Li17Sr6Si6 (Fm-3m)
functional: DFT (r2SCAN)
remark: the magnetic order is undecided
net spin moment: 0.02 Bohr magnetons per atom

NaBi(TeO3)2 (R3)
functional: DFT (r2SCAN)
net spin moment: 0.00 Bohr magnetons per atom

CaYInTe3 (Imm2)
functional: DFT-PBE
net spin moment: 0.00 Bohr magnetons per atom

Hf2Ni3Bi3 (Imm2)
functional: DFT (LDA)
net spin moment: 0.00 Bohr magnetons per atom

ordered NBr0.5Cl0.5 (Pmma)
functional: r2SCAN+D4
net spin moment: 0.00 Bohr magnetons per atom

CsSnI2Cl (Pnma)
functional: r2SCAN+rVV10
net spin moment: 0.00 Bohr magnetons per atom

LaOsGe3 (I4mm)
functional: DFT (r2SCAN)
net spin moment: 0.00 Bohr magnetons per atom

GePSe (C2)
functional: r2SCAN+rVV10
net spin moment: 0.00 Bohr magnetons per atom

K2Ca(SO4)2 (R-3m)
functional: DFT (r2SCAN)
net spin moment: 0.00 Bohr magnetons per atom

Cs2GeTeS2 (C2/m)
functional: r2SCAN+rVV10
net spin moment: 0.00 Bohr magnetons per atom

Mg2Tl (Pnma)
functional: DFT (r2SCAN)
net spin moment: 0.00 Bohr magnetons per atom

BaPt5 (P6/mmm)
functional: DFT (r2SCAN)
net spin moment: 0.00 Bohr magnetons per atom

FrAlSiO4 (F-43m)
functional: hybrid DFT (HSE06)
net spin moment: 0.00 Bohr magnetons per atom

LaZnGa3 (I-4m2)
functional: DFT (r2SCAN)
net spin moment: 0.00 Bohr magnetons per atom

YRu2OsB2 (Cmmm)
functional: DFT (r2SCAN)
net spin moment: 0.00 Bohr magnetons per atom

CsSnF3 (R3m)
functional: r2SCAN+rVV10
net spin moment: 0.00 Bohr magnetons per atom